Computed values

rhombohedral AgCu₃O₂ (space group R-3m) / MACE-MPA-0 (machine-learned potential) (remark: doubtful: the cell and its end members may not have kept one structure) / energy of mixing from Cu2O and Ag2O in the Pn-3m structure: -25.31 meV/atom